DFT results

defect complex of N_O and F near the interface of amorphous SiO2 on amorphous InGaZnO4, distance from interface 1 into the amorphous InGaZnO4: 1.3 Å / DFT-r2SCAN (remark: one site in one model; includes a wider rearrangement of the stack; its depth differs with its charge; not checked against measurements) / energy gain on capture of a free F atom (positive if bound) without change of the charge state 0 2.74 eV
oxygen-vacancy–fluorine complex near the interface of an amorphous ZrO2 film on amorphous SiO2, distance from interface 1 into the amorphous ZrO2: 1.2 Å / DFT-HSE06 (remark: one site in one model; the defect moves or rebonds away from this site; a lower structure may be missing; includes a wider rearrangement of the stack; its depth differs with its charge; not checked against measurements) / Eb(F) at EF = EV of a-ZrO2 (vs. free F atom, Eb > 0 means bound) 2.00 eV / binding energy of F relative to a free F atom (positive if bound), Fermi level at midgap of amorphous ZrO2 4.53 eV
interfacial N dangling bond backed by three Ga, with F added, in SiO2 on the polar faces of GaN, 1.1 Å deep in GaN, interface 2, N-face (000-1) GaN/SiO2 / DFT-r2SCAN (remark: one site in one model; the site was built around H, so may be tight; a lower structure may be missing; a nearby site is lower; a lower state of another sort isn't counted; not checked against measurements) / energy gain on capture of a free F atom (positive if bound) without change of the charge state 0 1.61 eV / E_bind(F) (relative to the isolated atom, εF at the VBM of GaN, positive if exothermic) 1.61 eV